DFT results

HSE06 on r²SCAN geometries gives a Zn atom (neighbours O at 1.97, 2.06, 2.07, 2.15 and 2.30 Å; H at 2.00 Å; nearest metal Zn at 2.73 Å; 2.0 Å from the defect) at interstitial H (charge 0; as H on metal; nearest metals Zn at 1.7 Å, Zn at 2.0 Å, Ga at 2.7 Å, Zn at 2.9 Å and In at 3.2 Å) in amorphous form of InGaZnO₄ (remark: a learned potential made the glass; this form is never the stable one in HSE06) an atomic s spin population ρ_s in the PAW sphere of -0.004 electrons, a p component of the local spin magnetization in the PAW sphere of 0.002 electrons and a d-orbital spin population in the atom's PAW sphere of 0.020 electrons.